DFT results

With MEAM (force field), we obtain for MgLi2 (Fd-3m) (under biaxial strain of +1% in the (001) plane) a V/N of 20.8 Å³ per atom.
With DFT-PBE, we obtain for ordered Hf0.5Zr0.5N (P-6m2) a V/N of 11.9 Å³ per atom.
With MACE-MPA-0 (machine-learned potential), we obtain for ordered Ru2Ge0.5Si0.5 (P-6m2) (under 6 GPa) a V/N of 13.4 Å³ per atom.
Calculations on ordered Ge0.75Si0.25O2 (P2/m) (under 10 GPa) with DFT-PBEsol yield a V/N of 8.7 Å³ per atom.